{"formula": "V3Nb3S8", "sg": "#6", "case": "under biaxial strain of -1.2% in the (100) plane", "xc": "MACE-MPA-0 (machine-learned potential)", "strain energy per atom [meV/atom]": 2.702, "average in-plane stress (tensile positive) [GPa]": -2.029}
{"formula": "Sb2Se2Te", "case": "2D form, biaxial in-plane strain ε = -1.5%", "xc": "DFT (r2SCAN)", "strain energy per atom [meV/atom]": 4.147, "mean normal membrane stress (tension positive) [N/m]": -1.472}
{"formula": "ZrCrCN", "sg": "#160", "case": "under biaxial strain of -1% in the (0001) plane", "xc": "SevenNet-0 (machine-learned potential)", "remark": "not the ground state", "strain energy per atom [meV/atom]": 2.579, "average in-plane stress (tensile positive) [GPa]": -3.857}
{"formula": "Hf4TaC2N3", "sg": "#166", "case": "+2.4% biaxial strain parallel to (0001), zero out-of-plane strain", "xc": "PET-OMAD-S (machine-learned potential)", "strain energy per atom [meV/atom]": 23.78, "average in-plane stress (tensile positive) [GPa]": 13.16}
{"formula": "V2O5", "case": "2D form, uniaxial strain εxx = +3%, x ∥ shortest lattice vector", "xc": "PET-OMAD-S (machine-learned potential)", "strain energy per atom [meV/atom]": 5.348, "uniaxial stress (tension positive) [N/m]": 2.071}
{"formula": "TiZrBa2O6", "sg": "#225", "case": "under uniaxial strain of -1.5% in the [111] direction", "xc": "DFT (r2SCAN)", "strain energy per atom [meV/atom]": 2.822, "axial stress under uniaxial loading (tensile positive) [GPa]": -4.117}
{"formula": "Ru2NbTi", "sg": "#123", "case": "strained +1.2% in shear between [110] and [001]", "xc": "PET-OMat-S (machine-learned potential)", "strain energy per atom [meV/atom]": 0.566, "shear stress [GPa]": 0.995}
{"formula": "GeSiS4", "sg": "#82", "case": "under uniaxial strain of +3% in the [001] direction", "xc": "DFT-PBE", "strain energy per atom [meV/atom]": 1.424, "axial stress under uniaxial loading (tensile positive) [GPa]": 0.626}
{"formula": "Zn3SiO5", "sg": "#129", "case": "under biaxial strain of -0.5% in the (001) plane", "xc": "PET-OMAD-S (machine-learned potential)", "strain energy per atom [meV/atom]": 0.340, "average in-plane stress (tensile positive) [GPa]": -1.040}
{"formula": "In4P3As", "sg": "#160", "case": "strained +2.25% in shear between [1-100] and [0001]", "xc": "DFT-PBEsol", "strain energy per atom [meV/atom]": 1.125, "shear stress [GPa]": 0.617}
{"formula": "GaTi6BSb", "sg": "#174", "case": "under uniaxial strain of -1% in the [0001] direction", "xc": "MACE-MPA-0 (machine-learned potential)", "strain energy per atom [meV/atom]": 0.502, "axial stress under uniaxial loading (tensile positive) [GPa]": -1.015}
{"formula": "Zn2STe", "sg": "#160", "case": "under uniaxial strain of +2.25% in the [0001] direction", "xc": "DFT-PBEsol", "strain energy per atom [meV/atom]": 3.518, "axial stress under uniaxial loading (tensile positive) [GPa]": 2.023}
{"formula": "HfSSe", "sg": "#156", "case": "+2% biaxial strain parallel to (0001), zero out-of-plane strain", "xc": "PBE+D3(BJ)", "strain energy per atom [meV/atom]": 8.417, "average in-plane stress (tensile positive) [GPa]": 2.925}
{"formula": "In3ScO6", "sg": "#146", "case": "under biaxial strain of -0.8% in the (0001) plane", "xc": "MACE-MPA-0 (machine-learned potential)", "strain energy per atom [meV/atom]": 1.543, "average in-plane stress (tensile positive) [GPa]": -2.396}
{"formula": "Nb4AsP3", "sg": "#5", "case": "under biaxial strain of -3% in the (001) plane", "xc": "PET-OMat-S (machine-learned potential)", "strain energy per atom [meV/atom]": 40.45, "average in-plane stress (tensile positive) [GPa]": -13.84}
{"formula": "Li5PS4Cl2", "sg": "#38", "case": "+1.5% strain along [010], no Poisson relaxation", "xc": "rev-vdW-DF2", "strain energy per atom [meV/atom]": 0.688, "axial stress under uniaxial loading (tensile positive) [GPa]": 0.798}
{"formula": "Ni5Pd4Fe2Mn", "sg": "#25", "case": "under biaxial strain of +1.2% in the (100) plane", "xc": "MACE-MPA-0 (machine-learned potential)", "strain energy per atom [meV/atom]": 2.583, "average in-plane stress (tensile positive) [GPa]": 2.597}
{"formula": "MoSeS", "sg": "#164", "case": "+3.6% biaxial strain parallel to (0001), zero out-of-plane strain", "xc": "PBE+D3(BJ)", "strain energy per atom [meV/atom]": 34.41, "average in-plane stress (tensile positive) [GPa]": 7.915}
{"formula": "tetragonal NbKO3", "case": "under uniaxial strain of +0.8% in the [100] direction", "xc": "CHGNet 0.3.0+D3(BJ) (machine-learned potential)", "strain energy per atom [meV/atom]": 0.612, "axial stress under uniaxial loading (tensile positive) [GPa]": 1.858}
{"formula": "SnGeSSe3", "sg": "#156", "case": "under uniaxial strain of +2% in the [1-100] direction", "xc": "r²SCAN+D3(BJ)", "strain energy per atom [meV/atom]": 3.191, "axial stress under uniaxial loading (tensile positive) [GPa]": 2.163}
{"formula": "BeBrCl", "sg": "Pbam", "case": "-3% uniaxial strain along [001], other dimensions held", "xc": "MACE-MPA-0+D3(BJ) (machine-learned potential)", "strain energy per atom [meV/atom]": 3.747, "axial stress under uniaxial loading (tensile positive) [GPa]": -1.581}
{"formula": "Ga2In2SSe3", "sg": "#156", "case": "under biaxial strain of +2.4% in the (0001) plane", "xc": "vdW-DF", "strain energy per atom [meV/atom]": 7.201, "average in-plane stress (tensile positive) [GPa]": 1.534}
{"formula": "TiCs2F6", "sg": "#164", "case": "under uniaxial strain of +2.4% in the [1-100] direction", "xc": "DFT (LDA)", "strain energy per atom [meV/atom]": 1.242, "axial stress under uniaxial loading (tensile positive) [GPa]": 1.022}
{"formula": "monoclinic Li2SO4", "case": "under uniaxial strain of -1% in the [010] direction", "xc": "RPBE", "strain energy per atom [meV/atom]": 0.197, "axial stress under uniaxial loading (tensile positive) [GPa]": -0.500}
{"formula": "CdZn3O4", "sg": "Pm", "case": "+1% uniaxial strain along [010]", "xc": "MACE-MPA-0 (machine-learned potential)", "strain energy per atom [meV/atom]": 0.393, "axial stress under uniaxial loading (tensile positive) [GPa]": 0.931}
{"formula": "V3Se4", "sg": "#12", "case": "+2% biaxial strain parallel to (001), zero out-of-plane strain", "xc": "PET-OMat-S (machine-learned potential)", "strain energy per atom [meV/atom]": 5.329, "average in-plane stress (tensile positive) [GPa]": 2.293}
{"formula": "SnGe3O8", "sg": "P2", "case": "+2% uniaxial strain along [001]", "xc": "optB88-vdW", "strain energy per atom [meV/atom]": 3.438, "axial stress under uniaxial loading (tensile positive) [GPa]": 5.324}
{"formula": "Ga3In5Te8", "sg": "#5", "case": "strained +0.75% in shear between [100] and [010]", "xc": "PET-OMAD-S (machine-learned potential)", "strain energy per atom [meV/atom]": 0.083, "shear stress [GPa]": 0.127}
{"formula": "InGaSe2", "sg": "R3m", "case": "+3% biaxial strain in the (0001) plane, other dimensions held", "xc": "PBE+D3(BJ)", "strain energy per atom [meV/atom]": 12.93, "average in-plane stress (tensile positive) [GPa]": 2.485}
{"formula": "sederholmite (NiSe)", "case": "under biaxial strain of -1% in the (0001) plane", "xc": "PET-OMat-S (machine-learned potential)", "strain energy per atom [meV/atom]": 1.534, "average in-plane stress (tensile positive) [GPa]": -1.591}
{"formula": "Ga3B2NP4", "sg": "#160", "case": "strained +6.75% in shear between [0001] and [11-20]", "xc": "DFT-PBEsol", "strain energy per atom [meV/atom]": 13.00, "shear stress [GPa]": 4.050}
{"formula": "GaIn3Sc3N7", "sg": "#160", "case": "under biaxial strain of +2.25% in the (0001) plane", "xc": "DFT-PBEsol", "remark": "doubtful", "strain energy per atom [meV/atom]": 15.12}